First-principles data

ZnGa2GeN4 (I-4) by PBEsol, Reuss's bound at 300 K → BR (300 K, PBEsol) 180.2 GPa
AlIr2Zr3 (Fd-3m) by PBEsol, Reuss's bound at 300 K → BR (300 K, PBEsol) 173 GPa
NiTc5Y3Si6 (F222) by PBEsol, Reuss's bound at 300 K → BR (300 K, PBEsol) 149 GPa
Li4ZrTiN4 (P2) by PBEsol, Reuss's bound at 300 K → BR (300 K, PBEsol) 106.9 GPa